DFT results

## GeBi$_2$S$_2$Te$_2$ [I$\bar{4}$m2, No. 119], 8 GPa
r²SCAN results
lattice parameter a: 5.675 angstrom
lattice parameter c: 11.49 angstrom
volumetric mass density: 7.269 g/cm³
average nearest-neighbor distance: 2.789 angstrom
smallest first-neighbour distance of sulfur: 2.810 angstrom
first-shell S bond distance (max.): 2.838 angstrom

## Ti2W5 [Fmmm]
PET-MAD-S 1.6 (machine-learned potential) results
minimum optical phonon frequency ω$_{min}$ at the Γ point (imaginary modes negative): 35.41 cm⁻¹

## CdF2 [P42/mnm], -1.2% biaxial strain in the (001) plane
PBEsol results
out-of-plane strain ε$_⊥$ for the (001) orientation: 1.217 %

## HfSSe [P3m1]
MACE-MPA-0+D3(BJ) (machine-learned potential) results
ΔE$_f$: -1.54 eV atom⁻¹

## PdCoGeSi [Pm, No. 6]
PET-OMat-S (machine-learned potential) results
minimum optical phonon frequency ω$_{min}$ at the Γ point (imaginary modes negative): 107.6 cm⁻¹

## Hf4CN3 [Cmmm], -3% uniaxial strain along [100]
PBEsol results
first-shell Hf bond distance (max.): 2.285 angstrom
⟨ε$_⊥$⟩: 0.736 %

## Sr2GdAs6 [P21/c]
PBE+U results
lattice parameter a: 6.338 angstrom
unit cell dimension b: 12.30 angstrom
lattice parameter c: 7.983 angstrom
cell angle beta (conventional cell): 128.1 degrees

## Ga$_3$PAsSb [Imm2, No. 44]
r²SCAN results
ΔE$_f$: -0.35 eV atom⁻¹

## ordered KTa$_{0.5}$Nb$_{0.5}$S$_3$ [Pmm2, No. 25]
MACE-MPA-0 (machine-learned potential) results
atomic volume: 25.3 Å3/atom

## NiCo$_4$Mn$_5$ [P4/mmm, No. 123]
PBEsol results
ΔE$_f$: 0.03 eV atom⁻¹

## vanadium trioxide [R$\bar{3}$m, No. 166], +1.6% biaxial strain in (0001), no Poisson relaxation
PBEsol results
N(E) within ~0.2 eV of E$_F$: 0.448 states/eV per atom
strain energy: 11.52 meV/atom
mean in-plane normal stress in the tension-positive convention: 6.269 GPa

## RhMgGe$_3$ [I4mm, No. 107]
PET-OMat-S (machine-learned potential) results
ΔE$_f$: -0.20 eV atom⁻¹